First-principles data

r²SCAN gives Sc6Co3AsP2 (C2) (at 7.5 GPa) a longest Sc–X distance (X = first-shell neighbor) of 2.805 Å and a relative volume variation of -5.701 %.
GGA-PBEsol gives HfZrPt2Pd4 (P4/mmm) (+1.6% biaxial strain in the (110) plane) an energy difference ΔE with respect to the unstrained lattice of 7.352 meV per atom and an avg. in-plane stress (+ = tension) of 4.549 GPa.